DFT results

compound, case, theory, remark, stable charge across the gap of amorphous InGaZnO4 [e]
O vacancy with 2 added F atoms near the amorphous SiO₂/amorphous InGaZnO₄ interface, 3.3 Å into the amorphous InGaZnO4 from interface 1, r²SCAN, one site in one model; shallow levels aren't counted, 0.00
interstitial H near the interface of amorphous HfO2 on amorphous InGaZnO4, "5.2 Å into the amorphous HfO2 from interface 1, bonded to 1 O at charge +1, bonded to 2 Hf at charge -1", TASK, one site in one model; shallow levels aren't counted, 1
an O vacancy near the interface of amorphous Al2O3 on amorphous InGaZnO4, "1.6 Å into the amorphous InGaZnO4 from interface 2, at a site bonded to 2 In + 2 Zn", HSE, one site in one model; shallow levels aren't counted; includes a wider rearrangement of the stack; a lower structure may be missing, 2